DFT results

crystal  system  functional  remark  shortest bond length C-F [Å]  longest bond length C-F [Å]  bond length C-C [Å]  height above the adsorbate-free surface's top heavy atom [Å]
clean AlN(10-10)  C atom (bonded to 2 F and C) of intact adsorbed hexafluorobutadiene, coverage 1.08 per nm²  r2SCAN+rVV10  at best metastable, as a reacted form is lower  1.30  1.31  1.33  3.4